Calculated properties

PBE+D3(BJ) run on B4N3P (P-6m2) (remark: without LO-TO splitting) finished: highest zone-center phonon = 1669 cm⁻¹
CHGNet 0.3.0 (machine-learned potential) run on hexagonal Li₃P (P6₃/mmc), (0001)-plane biaxial strain: +3% (remark: without LO-TO splitting) finished: highest zone-center phonon = 491 cm⁻¹